We ran ωB97X-D3(BJ) on gaseous In(AsH3) (name: (arsine)indium) and found that its In partial atomic charge (Hirshfeld) is -0.08 e, its Hirshfeld charge on the arsine ligand is 0.08 e, its integrated spin density on the In atom (Hirshfeld partitioning) is 0.85 and its Hirshfeld spin population on the arsine ligand is 0.15.

When H hopping between interstitial positions in Ti₂AlN [P6₃/mmc, hexagonal] is calculated with PBEsol on rescaled r2SCAN geometries (remark: not checked against measurements), the activation energy for migration in the (001) plane neglecting zero-point energy is 0.39 eV and the ZPE-corrected (001) in-plane migration barrier (ZPE from r2SCAN) is 0.43 eV.

We ran HSE06 on r2SCAN+rVV10 geometries on Pca2₁ Hf₀.₅Zr₀.₅O₂ with 3.12% C on the cation sites (zero stress, single Zr₁₆Hf₁₅CO₆₄ SQS, lowest-energy unconstrained switching path found, 32 f.u. reversed) and found that its calculated band gap (at the transition state) is 5.75 eV.

When oxygen vacancy in amorphous indium–gallium–zinc oxide (In:Ga:Zn atomic ratio 1:4:1) (7-site average, 1 In + 2 Ga around O) is calculated with hybrid DFT (HSE06) (remark: a learned potential made the glass; probably too shallow; leaves out levels buried in the valence band; some of its traps are shallow in r2SCAN, and may ionise in a larger cell), the ε_def − E_CBM (occupied Kohn-Sham level), q = 0 is -2.14 eV.

When a shorted capacitor of tetragonal (P4mm) PbTiO3 (001) between Pt(001) electrodes (17 cation planes thick, ending in PbO, at -1% biaxial strain, fcc Pt strained to fit the film, abrupt single-domain model) is calculated with RPBE on r2SCAN+rVV10 geometries (remark: not checked against measurements), the E⊥ in the film (normal to the film plane, negative if opposing P) is -1.2 MV/cm.

When an O atom (bonded to H and C; donating an H bond to O) of intact adsorbed HCOOH on amorphous Al₂O₃ with 7.2 OH groups/nm² (surface coverage 0.90 nm⁻²) is calculated with r2SCAN on r2SCAN+rVV10 geometries (remark: one small patch, and a learned potential made the glass; the surface is metastable, as it has a lower form; at best metastable, as a reacted form is lower), the Bader atomic charge q(O) in the electronic ground state is -1.23 e.

When the reaction OH* + aniline → NHPh* + H2O (surface group's replacement) on bixbyite-structure In₂O₃(111) surface hydroxylated with 3.4 bridge-bonded OH per nm² (1.78 nm² supercell) is calculated with HSE06-D3(BJ)//r2SCAN+rVV10 (remark: not checked against measurements; the product isn't quite the equation's), the reaction energy from separated reactants to separated products is 0.16 eV, the reaction energy to the adsorbed product state, referenced to the separated reactants, before desorption is -1.03 eV and the desorption energy E_des (gaseous product) is 1.19 eV.

We ran transition-state theory on optB88-vdW//r2SCAN+rVV10 on tetrakis(dimethylamido)hafnium adsorbed on non-crystalline RuO₂ skin on Ru(0001) carrying 3.8 OH groups per nm² (native oxide of ruthenium, modelled) (in-plane cell area 1.57 nm², pressure of the gas 10 Pa) (remark: not checked against measurements; a structure isn't fully relaxed; includes a change of the surface's moments; includes a rearrangement of the surface; its electronic state is in doubt; one patch of a glass that a learned potential made) and found that its log10 θeq of the intact molecule at 250 °C, neglecting reactions is 0.0.

When H2 adsorbed on a full inhibitor layer of pyrrole (bound by pyrrole → C4H4N* + ½ H2; 4.6 per nm²) on bare Mo(110) (1.54 nm² cell) is calculated with transition-state theory on rev-vdW-DF2//r2SCAN+rVV10 (remark: r2SCAN+rVV10 missed its lab check on layers' densities and losses), the log10 k_des (k_des in s⁻¹) for desorption of the intact molecule at 150 °C is 12.9, the log10 k_des (k_des in s⁻¹) for desorption of the intact molecule at 250 °C is 12.9, the log10 k_des (k_des in s⁻¹) for desorption of the intact molecule at 350 °C is 12.9 and the log10 k_des (k_des in s⁻¹) for desorption of the intact molecule at 450 °C is 12.8.

When the reaction Hf* + 4 F* + 2 HI(g) → Hf vacancy + HfF2I2(g) + 2 HF(g) at a top Hf atom (originally bonded to 6 F) on glassy HfF₄ (1.39 nm² supercell) is calculated with ωB97M-V//r2SCAN+rVV10 (remark: r2SCAN+rVV10 missed its lab check on which materials etch; one site of one small amorphous model), the overall reaction energy, normalized per atom removed is 3.71 eV.

When gaseous MoOF (name: fluorooxomolybdenum) is calculated with PBE0-D3(BJ)//ωB97X-D3(BJ) (remark: not checked against measurements), the ionization energy without geometry relaxation is 8.68 eV, the adiabatic ionisation energy is 8.53 eV, the electron affinity (vertical) is 1.10 eV, the adiabatic electron affinity is 1.13 eV and the VDE (anion) is 1.17 eV.

We ran RPBE//r2SCAN+rVV10 on the reaction O-ZrCl3* + H2O → O-ZrCl2(OH)* + HCl (co-reactant's ligand exchange; following O-H* + ZrCl4 → O-ZrCl3* + HCl; the grafted Zr is bonded to one O and one OH of the surface) on amorphous InGaZnO4 with 6.9 OH per nm² (1.16 nm² cell) (remark: r2SCAN+rVV10 missed its lab check on barriers; a higher saddle may lie on the way; one patch of a glass that a learned potential made; other bonds change too; the reference surface relaxed to a lower form) and found that its activation energy from the adsorbed state is 0.95 eV, its apparent barrier referenced to separated reactants is 0.34 eV, its backward barrier from the adsorbed products is 0.14 eV and its overall energy barrier including desorption (largest rise from any state to a later one) is 0.95 eV.

When a Ga atom (neighbours O at 1.84, 1.87, 1.90, 2.00 and 2.10 Å; nearest metal Ga at 2.91 Å; 1.99 Å from the defect) at an O vacancy (charge +1; the missing O was bonded to 3 Ga; nearest metals Ga at 1.7 Å, Ga at 2.0 Å, Ga at 2.3 Å, Ga at 3.1 Å and Ga at 3.2 Å) in Ga₂O₃ in the amorphous phase is calculated with DFT (r2SCAN) (remark: not checked against measurements; a learned potential made the glass; this method's Ga and In couplings were 30 to 70% too small in two measured radicals; the isotropic part lacks core polarization; this form is never the stable one in HSE06), the Ga-69 isotropic HFCC is 83.0 MHz, the principal value of A(⁶⁹Ga) with the smallest magnitude is 72.0 MHz, the intermediate-magnitude principal component of the gallium-69 hyperfine interaction is 74.0 MHz and the ⁶⁹Ga hyperfine tensor eigenvalue of greatest magnitude is 102 MHz.

When an Cs adatom on substrate-free graphene with a 5/7-ring tilt grain boundary of misorientation 21.8° is calculated with RPBE on r2SCAN+rVV10 geometries (remark: not checked against measurements; assumes that the spin changes freely), the penetration barrier through the sheet from the landing site is 15.15 eV.

When the gas-phase proton-transfer reaction MoO₂Br₂ + N₂H₄ → MoO₂(NH₂NH)Br + HBr is calculated with transition-state theory with Eckart tunneling on CCSD(T)//ωB97X-D3(BJ) (remark: the same calculation in ωB97M-V missed its lab check on rates; its basis overbinds saddles with such heavy atoms, so the barrier is probably too low), the log10(k∞/cm³ molecule⁻¹ s⁻¹) at 100 °C is -16.9, the log10(k∞/cm³ molecule⁻¹ s⁻¹) at 200 °C is -16.6, the log10(k∞/cm³ molecule⁻¹ s⁻¹) at 300 °C is -16.3 and the log10(k∞/cm³ molecule⁻¹ s⁻¹) at 400 °C is -16.1.

We ran HSE06-D3(BJ)//r2SCAN+rVV10 on the reaction butanal → butanal* (bound by its C and its O) on amorphous WO3 with 4.1 OH per nm² (a model of tungsten's native oxide) (1.46 nm² cell) (remark: r2SCAN+rVV10 missed its lab check on barriers; a higher saddle may lie on the way; an unconfirmed saddle; one patch of a glass that a learned potential made) and found that its activation barrier from the adsorbed state is 0.99 eV and its transition-state energy referenced to the reactants at infinite separation is -0.01 eV.